First-principles data

[DFT-r2SCAN] Nb₂Fe₃Al [P6₃/mmc]: largest atomic moment = 2.28 μB, magnetisation = 0.00 T, size of the spin polarisation at Fermi level = 0.00 %, lead of parallel spins over the best other order = -31 meV per magnetic atom
[r²SCAN+rVV10] BaTi₄Se₈ [R-3m]: spin polarisation of the current, negative for the minority spin = 89 %, root-mean-square Fermi velocity = 2.28 10⁵ m/s, lowest plasma frequency of any direction = 0.36 eV, resistivity times mean free path = 41.3 10⁻¹⁶ Ω m², resistivity times mean free path, along the best axis = 28.1 10⁻¹⁶ Ω m², resistivity times mean free path, along the worst axis = 711.8 10⁻¹⁶ Ω m²
[r²SCAN+DMFT at 600 K with a fixed double counting] Pr₅Co₁₉B₆ [P6/mmm]: resistivity's change with a tenth of the assumed scattering rate = 25 %, paramagnet's electronic thermal conductivity at 600 K by DMFT = 13.8 W/(m K)
[Boltzmann equation in r²SCAN] Sr₃SbBO₃ [P6₃/mmc]: share of the lattice thermal conductivity that is tunnelling between modes in r2SCAN at 300 K = 4.90 %, ratio of the best direction's lattice thermal conductivity to the worst's at 300 K by the Boltzmann equation in r2SCAN = 1.03, lattice thermal conductivity in its worst direction at 300 K by the Boltzmann equation in r2SCAN = 2.88 W/(m K), mean width of the phonons, as a share of their frequency, in r2SCAN at 300 K = 2.1 %, mean lattice thermal conductivity at 300 K by the Boltzmann equation in r2SCAN = 2.95 W/(m K)
[DFT-HSE06] GaGeO3 [P-31m], temperature: 600: lattice thermal conductivity along c at 600 K by the Boltzmann equation in HSE06 = 8.80 W/(m K)
[optB86b-vdW] HgP₂ [P6₃/mmc]: density = 6.41 g/cm³, energy above competing phases = 23 meV/atom
[Boltzmann equation in r²SCAN] Cu₂ZnSnTe₂Se₂ [C2] (remark: without scattering by electrons): ratio of the best direction's lattice thermal conductivity to the worst's at 300 K by the Boltzmann equation in r2SCAN = 1.14, lattice thermal conductivity in its worst direction at 300 K by the Boltzmann equation in r2SCAN = 6.05 W/(m K), mean lattice thermal conductivity at 300 K by the Boltzmann equation in r2SCAN = 6.50 W/(m K)
[DFT-r2SCAN] zinc-blende ZnSe [F-43m]: hydrostatic piezoelectric coefficient = 0.0 pC/N, largest piezoelectric shear coefficient = 0.1 pC/N, largest coupling of a shear thickness vibration = 0.0 %
[r²SCAN+rVV10] Pt₂ZnGa [Fm-3m], (110)-oriented surface: work function = 5.0 eV
[G₀W₀@r²SCAN] NdYCl3 [C2/m], start: r²SCAN (remark: 4f levels left out): least direct gap by G0W0 from r2SCAN = 1.42 eV, excess of the least direct gap over the band gap by G0W0 from r2SCAN = 0.10 eV
[DFT-HSE06] Sr₂BN₂Br [R-3m]: theoretical band gap = 3.5 eV
[r²SCAN+rVV10] AcTaO₄ [Cmc2₁]: volume = 14 Å³ per atom
[DFT-r2SCAN] Rb₂MoO₄ [C2/m], (100)-oriented surface: surface energy = 0.2 J/m²
[perturbation theory (r²SCAN)] rocksalt RbBr: electronic permittivity, as AMSET was given it = 2.4
[DFT-HSE06] MgCd₄O₅ [I-4]: theoretical least direct gap = 1.64 eV
[r²SCAN+rVV10] Y₄N₃ [R-3m]: shear modulus = 65 GPa, Young's modulus = 164 GPa
[r²SCAN+rVV10] Bi12AlO20 [I23], (111) surface: surface energy = 0.6 J/m²
[DFT-r2SCAN] yuanjiangite (AuSn), (21-30)-oriented surface: work function = 4.4 eV
[r²SCAN+rVV10] Hf2PSe2 [R-3m]: volume = 22 Å³ per atom
[DFT-r2SCAN] Fe8Al3 [R-3m]: theoretical band gap = 0.0 eV
[DFT-r2SCAN] Y₃Cu₂Al₇ [R-3m]: width of the hyperbolic range of photon energy = 0.00 eV, chroma C* = 0.0, lightness L* = 81, redness a* = 0.00, yellowness b* = 0.0, least plasma energy over polarisations = 3.49 eV
[derived from displacements and Berry phases for the dielectric response (r²SCAN+U)] ZnFeRhO₄ [Imma]: mean frequency of the polar vibrations = 223 cm⁻¹
[DFT-r2SCAN] Y₂CSe [R-3m], (10-14)-oriented surface: ionization potential = 3.8 eV
[DFT-r2SCAN] InAsTe₃ [P2₁/c]: density = 5.16 g/cm³, energy above competing phases = 85 meV/atom, cohesive energy = 2.56 eV/atom
[r²SCAN+U] Cu5V2O10 [P21/c]: shear modulus = 36 GPa, Young's modulus = 90 GPa
[r²SCAN+U] Ca₂MnTiO₆ [P2₁/c]: formation energy = -3.0 eV per atom
[DFT-r2SCAN] TiV₂GaC₂ [P6₃/mmc], (10-11)-oriented surface: surface energy = 2.3 J/m²
[r²SCAN+D4] Zr₅Ge₂Te₄ [R-3m], (0001)-oriented surface: surface energy = 0.2 J/m²
[DFT-r2SCAN] Pt3Cu4Zn [Pmmm]: volume = 13 Å³ per atom
[r²SCAN+rVV10] Ta5W4 [I4/mmm]: shear modulus = 76 GPa, Young's modulus = 208 GPa
[DFT-r2SCAN] LaCuZn [Imma]: net magnetic moment = 0.0 μB per atom
[Boltzmann equation in r²SCAN] Zn3BeS4 [I-42m], temperature: 300: mean lattice thermal conductivity in r2SCAN at 300 K = 18.92 W/(m K), lattice thermal conductivity in its worst direction at 300 K by the Boltzmann equation in r2SCAN = 18.52 W/(m K), ratio of the best direction's lattice thermal conductivity to the worst's at 300 K by the Boltzmann equation in r2SCAN = 1.07, mean width of the phonons, as a share of their frequency, at 300 K by the Boltzmann equation in r2SCAN = 0.75 %, share of the lattice thermal conductivity that is tunnelling between modes at 300 K by the Boltzmann equation in r2SCAN = 0.55 %